DFT results

[HSE06+BSE] C6H5NO3 (P21/m): lowest direct exciton binding energy = 2.092 eV, first bright exciton energy EX = 2.484 eV
[HSE06+BSE] LaFCl2 (R3m), at 2 GPa (remark: doubtful): lowest direct exciton binding energy = 1.168 eV, first bright exciton energy EX = 4.727 eV, real part of the complex refractive index at 589 nm with excitonic effects = 1.913